Crystal	System	Functional	Remark	Result
H-covered Si(001)-2×1, strained by +3.0% in its plane	reaction Ge2H6(g) + H* → GeH3* + GeH4(g) (exchange with a surface group; the molecule's Ge atom gives one of its own H atoms to the leaving group, and takes the surface's) at a surface Si atom, 2.51 nm² cell	transition-state theory on ωB97M-V//r2SCAN+rVV10	not checked against measurements	log10 of the rate constant of crossing the barrier in s⁻¹ (from the adsorbed state, 800 °C) 5.3; log10 of the rate constant of crossing the barrier in s⁻¹ (from the adsorbed state, 1000 °C) 6.7
α-cristobalite SiO2(101) with 4.9 single silanols per nm²	reaction Hf-O-H* + Hf(NMe2)4 → Hf-O-Hf(NMe2)3* + HNMe2 (next cycle's ligand exchange; following O-H* + HfCl4 → O-HfCl3* + HCl and then O-HfCl3* + H2O → O-HfCl2(OH)* + HCl and then O-HfCl2(OH)* + H2O → O-HfCl(OH)2* + HCl and then O-HfCl(OH)2* + H2O → O-Hf(OH)3* + HCl; the grafted Hf is bonded to one O and one OH of the surface), 1.63 nm² cell	transition-state theory on ωB97M-V//r2SCAN+rVV10	r2SCAN+rVV10 missed its lab check on barriers; a lower path may exist; other bonds change too; the products lie above the transition state	log10 of the rate constant of crossing the barrier in s⁻¹ (from the adsorbed state, 100 °C) 11.3; log10 of the rate constant of crossing the barrier in s⁻¹ (from the adsorbed state, 200 °C) 11.7; log10 of the rate constant of crossing the barrier in s⁻¹ (from the adsorbed state, 300 °C) 12.0; log10 of the rate constant of crossing the barrier in s⁻¹ (from the adsorbed state, 400 °C) 12.2
otherwise H-passivated Si(110) surface	reaction PH3(g) → PH2* + H* (dissociative adsorption) at two bonded surface atoms (bare Ge and bare Ge), 1.25 nm² cell	transition-state theory on rev-vdW-DF2//r2SCAN+rVV10	r2SCAN+rVV10 missed its lab check on barriers	log10 of the rate constant of crossing the barrier in s⁻¹ (from the adsorbed state, 800 °C) 9.0; log10 of the rate constant of crossing the barrier in s⁻¹ (from the adsorbed state, 1000 °C) 9.5
GaN(101̄0) with coadsorbed OH (one on each surface Ga) and H (one on each surface N)	etch step *Ga + *OH + HF(g) + HF(g) → *Ga-F + HF(g) + H2O(g) (HF turning OH into H2O, with a second HF as the proton's relay), 0.99 nm² cell	transition-state theory on RPBE//r2SCAN+rVV10	not checked against measurements; a higher saddle may lie on the way; the products lie above the transition state; the saddle covers only a later part of the step	log10 of the rate constant of crossing the barrier in s⁻¹ (from the start of the path, 25 °C) 7.0; log10 of the rate constant of crossing the barrier in s⁻¹ (from the start of the path, 250 °C) 9.2; log10 of the rate constant of crossing the barrier in s⁻¹ (from the start of the path, 600 °C) 10.3
H-terminated 4H-SiC(0001) (except at the reaction site)	reaction SiH3* + H* → SiH2* + H2(g) (elimination from an adsorbed fragment; the group's H leaves with the other site's H, and its Si atom bonds to that site) at two neighbouring top atoms (Si-SiH3 and Si-H), 0.98 nm² cell	transition-state theory on r2SCAN+rVV10	not checked against measurements	log10 of the rate constant of crossing the barrier in s⁻¹ (1100 °C) 1.7; log10 of the rate constant of crossing the barrier in s⁻¹ (1350 °C) 3.4; log10 of the rate constant of crossing the barrier in s⁻¹ (1600 °C) 4.7
HfF₄(100) with a single HfF₄ unit added	ligand transfer F* + TiCl4 → Cl* + TiFCl3, which hands Cl to the added Hf atom (originally bonded to 6 F), 1.52 nm² cell	transition-state theory on r2SCAN+rVV10	this method missed its lab check on barriers; a higher saddle may lie on the way; the products lie above the transition state	log10 of the rate constant of crossing the barrier in s⁻¹ (from the adsorbed state, 150 °C) 10.6; log10 of the rate constant of crossing the barrier in s⁻¹ (from the adsorbed state, 250 °C) 10.9; log10 of the rate constant of crossing the barrier in s⁻¹ (from the adsorbed state, 350 °C) 11.2
Ge(111), with one H on each top Ge atom	reaction Ge-H* + Hf(NMe2)4 → Ge-Hf(NMe2)3* + HNMe2 (ligand exchange on a hydrogen-ended surface), 1.25 nm² cell	transition-state theory on ωB97M-V//r2SCAN+rVV10	not checked against measurements	log10 of the rate constant of crossing the barrier in s⁻¹ (from the adsorbed state, 100 °C) 3.9; log10 of the rate constant of crossing the barrier in s⁻¹ (from the adsorbed state, 200 °C) 5.7; log10 of the rate constant of crossing the barrier in s⁻¹ (from the adsorbed state, 300 °C) 6.8; log10 of the rate constant of crossing the barrier in s⁻¹ (from the adsorbed state, 400 °C) 7.6
pristine CuO(111) surface	ligand transfer O* + NbF5 → O-NbF4* + F*, which hands F to a top Cu atom (originally bonded to 3 O), 1.39 nm² cell	transition-state theory on rev-vdW-DF2//r2SCAN+rVV10	not checked against measurements; a higher saddle may lie on the way; its electronic state is in doubt; r2SCAN+rVV10 distorts this crystal's cell	log10 of the rate constant of crossing the barrier in s⁻¹ (from the adsorbed state, 150 °C) 4.2; log10 of the rate constant of crossing the barrier in s⁻¹ (from the adsorbed state, 250 °C) 5.7; log10 of the rate constant of crossing the barrier in s⁻¹ (from the adsorbed state, 350 °C) 6.7